Fe8V (I4/mmm)
functional: r²SCAN
magnetisation μ_0M: 1.96 T
P(E_F): -35 %

Cl6EuNaRb2 (Fm-3m)
functional: r2SCAN+rVV10
magnetisation μ_0M: 0.23 T

InSc8Zr2 (C2/m)
functional: r²SCAN
magnetisation μ_0M: 0.095 T
P(E_F): 3 %

Cl12Cs4KPu3 (Im-3m)
functional: r2SCAN+rVV10
magnetisation μ_0M: 0.28 T
P(E_F): 100 %

Ag2Ba5In (I4/mcm)
functional: r²SCAN
magnetisation μ_0M: 0.015 T
P(E_F): 14 %

Ni10YZr (Pmmm)
functional: r²SCAN
magnetisation μ_0M: 0.26 T
P(E_F): -46 %

Ni5Pt2 (C2/m)
functional: r²SCAN
magnetisation μ_0M: 0.65 T
P(E_F): -75 %

K4O6 (Cc)
functional: r²SCAN
magnetisation μ_0M: 0.14 T
P(E_F): -100 %